DFT results

GGA-PBEsol run on tetragonal MgY2Ge2 in P4/mbm, No. 127 finished: cell length a = 7.196 angstrom, unit-cell parameter c = 4.194 angstrom, density = 5.312 g/cm³, mean distance to the closest neighbouring atom = 2.742 angstrom
GGA-PBEsol run on Fe3P in I-4, +1% uniaxial strain along [001] finished: cell length a = 8.867 angstrom, unit-cell parameter c = 4.357 angstrom, density = 7.697 g/cm³, mean distance to the closest neighbouring atom = 2.235 angstrom, minimum first-shell coordination distance d_min of Fe = 2.212 angstrom, first-shell Fe bond distance (max.) = 2.905 angstrom; vs experiment: unstrained Fe3P (Fe3P type, I-4): density 7.11 g/cm³; unstrained Fe3P (tetragonal, I-4): a = 9.1, c = 4.45 Å